Calculated properties

rVV10 predicts that YHBrI in P6<sub>3</sub>mc, no. 186 (+2% uniaxial deformation along [0001]) has a volume of 25.0 A^3/atom.
r²SCAN predicts that NiSbAs in Pmn2<sub>1</sub>, no. 31 has a volume of 18.6 A^3/atom.
HSE predicts that ReK2RbO4 in I-4, #82 (+1.6% biaxial strain in the (001) plane) has a volume of 20.0 A^3/atom.
MACE-MPA-0 (machine-learned potential) predicts that Ti<sub>2</sub>HfSb (titanium hafnium antimonide) in P4/mmm, no. 123 has a volume of 19.4 A^3/atom.